## In2ScBN4 (P3m1)
PBEsol results
theoretical density: 5.489 g/cc
average nearest-neighbour interatomic distance: 1.920 Å
a-axis length: 3.335 Å
unit-cell edge length c: 10.72 Å
avg. NN distance at the B site (4 neighbors): 1.860 Å

## 2H-WSSe
PET-OMAD-S+D3(BJ) (machine-learned potential) results
V/N: 17.6 Å³/atom

## RuTa2N3 (P-62m)
PBE results
E_form: -0.72 eV atom⁻¹

## AuHfTeSe (R3m), under 8 GPa pressure
PBE results
density of states within about 0.2 eV of the Fermi energy: 0.585 states/eV per atom
average vF: 5.066 10⁵ m/s